* GaN (gallium(III) nitride), defect pair of a Sn atom occupying a Ga lattice site and a missing Ga atom, charge +1, spin 3/2, about Cs symmetry, nucleus: Ga with 4 N at 1.93 to 1.95 Å, 1.93 Å from the atom with the most spin, mean of 2 alike, the higher in isotropic coupling's size of 2 such: HSE06 (remark: the ground state is unsure; the isotropic part lacks core polarization) isotropic ⁶⁹Ga hyperfine coupling a -35.1 MHz, axial ⁶⁹Ga hyperfine coupling b (A∥ = a + 2b) -0.29 MHz